{"formula": "amorphous HfO2 with 6.7 OH per nm²", "case": "reaction [C8H17S]* + HfCp(NMe2)3 → NMe2* + [C8H17S]Hf(C5H5)(NMe2)2 (HfCp(NMe2)3 = (cyclopentadienyl)tris(dimethylamido)hafnium) at a full inhibitor layer of 1-octanethiol (bound by OctSH + OH* → C8H17S* + H2O; 4.2 per nm²), 1.19 nm² cell", "xc": "HSE06-D3(BJ)//r2SCAN+rVV10", "remark": "not checked against measurements; from a constrained structure, not a true saddle; one patch of a glass that a learned potential made", "transition-state energy (relative to the separated reactants) [eV]": 3.58, "activation barrier (from the adsorbed state) [eV]": 4.25}
{"formula": "bare TiN(100)", "case": "reaction Co(iPr-amd)2 → C16H33CoN4* + H* (by C-H scission, with the H going to the surface's N; Co(iPr-amd)2 = bis(N,N'-diisopropylacetamidinato)cobalt), 1.78 nm² cell", "xc": "RPBE//r2SCAN+rVV10", "remark": "r2SCAN+rVV10 missed its lab check on barriers", "transition-state energy (relative to the separated reactants) [eV]": 2.65}
{"formula": "bare Ru(0001)", "case": "reaction HfCp2Me2 → C12H15Hf* + H* (by C-H scission; HfCp2Me2 = bis(cyclopentadienyl)dimethylhafnium) at a full inhibitor layer of (dimethylamino)trimethylsilane (bound by SiMe3(NMe2) → SiC5H14N* + ½ H2; 1.9 per nm²), less one molecule per cell,, 1.57 nm² cell", "xc": "rev-vdW-DF2//r2SCAN+rVV10", "remark": "not checked against measurements; an unconfirmed saddle; the inhibitors move aside, over an unknown barrier", "transition-state energy (relative to the separated reactants) [eV]": -1.00, "activation barrier (from the adsorbed state) [eV]": 0.14, "shift of the transition-state energy by the inhibitor (inhibited less uninhibited surface, each at its best site) [eV]": 0.03}
{"formula": "amorphous SiO2 with 4.1 OH per nm²", "case": "reaction Ru(PhEt)(Et-chd) → Ru(PhEt)* + Et-chd (Ru(PhEt)(Et-chd) = (1-ethyl-1,4-cyclohexadiene)(ethylbenzene)ruthenium) at a full inhibitor layer of (dimethylamino)trimethylsilane (bound by SiMe3(NMe2) + H* → SiC3H9* + C2H7N; 2.8 per nm²), less one molecule per cell,, 1.45 nm² cell", "xc": "rev-vdW-DF2//r2SCAN+rVV10", "remark": "not checked against measurements; from a constrained structure, not a true saddle; one patch of a glass that a learned potential made; the constraint may raise the top; the slab has a lower form; the true top may be higher", "transition-state energy (relative to the separated reactants) [eV]": 2.22, "activation barrier (from the adsorbed state) [eV]": 3.00, "shift of the transition-state energy by the inhibitor (inhibited less uninhibited surface, each at its best site) [eV]": 1.81}
{"formula": "pristine W(110)", "case": "reaction [C8H18O3P]H* + Hf(NMe2)4 → [C8H18O3P]Hf(NMe2)3* + HNMe2 (Hf(NMe2)4 = tetrakis(dimethylamido)hafnium) at a full inhibitor layer of octylphosphonic acid (bound by OctPO3H2 → PC8H18O3* + ½ H2; 5.4 per nm²), lateral cell area: 1.48 nm²", "xc": "optB88-vdW//r2SCAN+rVV10", "remark": "not checked against measurements; from a constrained structure, not a true saddle", "transition-state energy (relative to the separated reactants) [eV]": 8.39, "activation barrier (from the adsorbed state) [eV]": 9.22}
{"formula": "pristine Cu(111)", "case": "reaction [C6H5N]H* + Al(iBu)3 → [C6H5N]Al(iBu)2* + isobutane (Al(iBu)3 = triisobutylaluminium) at a full inhibitor layer of aniline (bound by aniline → C6H6N* + ½ H2; 5.4 per nm²), less one molecule per cell,, lateral cell area: 1.48 nm²", "xc": "optB88-vdW//r2SCAN+rVV10", "remark": "not checked against measurements; a lower path may exist; from a constrained structure, not a true saddle", "transition-state energy (relative to the separated reactants) [eV]": 2.67, "activation barrier (from the adsorbed state) [eV]": 3.63}